Formula  Space group  Case  Theory  Remark  Lowest E_f (antisite pair) [eV]
silver zinc indium telluride (AgZn2InTe4)  I-42m, no. 121  -  r²SCAN  -  0.17
intermetallic Mn28Ni  I-43m, no. 217  -  r²SCAN  -  -1.08
Ta5Al3C  P63/mcm  -  r²SCAN  -  2.43
Ba2Sn  Pnma  elements: metals  r²SCAN  another defect is cheaper  3.50
neodymium osmium silicide (Nd2OsSi2)  C2/m, no. 12  -  r²SCAN  -  2.27
SrAuAl4Ge2  P4/mmm  elements: metals  r²SCAN  -  1.55
calcium scandate (CaSc2O4)  Pnma, no. 62  -  r²SCAN  -  1.70
intermetallic Ti2TcFe  Fm-3m, no. 225  -  r²SCAN  -  0.10
vanadium iridium silicide (V6IrSi)  F4_132, no. 210  elements: metals  r²SCAN  -  0.13
UCo2Si2  I4/mmm  -  r²SCAN  -  2.56
intermetallic Ca3Co2Sn7  Cmmm, no. 65  -  r²SCAN  another defect is cheaper  1.51
intermetallic Ni2Rh13  P-1, no. 2  -  r²SCAN  -  -0.04
lanthanum tin telluride (La2SnTe)  I4_1/amd, no. 141  -  r²SCAN  -  0.30
HfGeTe3  Pnma  -  r²SCAN  -  1.79
Cs2PbO2  P-1  -  r²SCAN+rVV10  -  0.96
Rh2FeSn  I4/mmm  -  r²SCAN  -  1.12
chalcopyrite ZnSiAs2  I-42d  -  r²SCAN+rVV10  -  1.16
iron nickel phosphide (FeNiP)  Pnma, no. 62  -  r²SCAN  -  0.34
intermetallic Er2Ir2In  Immm, no. 71  -  r²SCAN  -  1.31
lead telluride (PbTe2)  I4/mcm, no. 140  -  r²SCAN+rVV10  -  1.43
praseodymium cobalt antimonide (PrCoSb2)  P4/nmm, no. 129  -  r²SCAN  another defect is cheaper  2.83
intermetallic KZn11  I4_1/amd, no. 141  -  r²SCAN  another defect is cheaper  2.99
Ni3In7  Im-3m  -  r²SCAN  -  1.71
VAl  Cmmm  -  r²SCAN  -  1.09